Computed values

Formula, Space group, System, Method, Remark, Result
tetragonal Y4CNO2, I4/mmm, "neutral vacancy on the nitrogen sublattice, 32 atoms/cell", MS0, -, density of states within about 0.4 eV of the Fermi level 0.214 states/eV per atom
monoclinic beryllium diphosphide, C2/c, "lead on the phosphorus site (site 1 of 5), substituted fraction x = 1/16", vdW-DF2, doubtful: it includes the strain energy of another functional's geometry, substitution energy 2.78 eV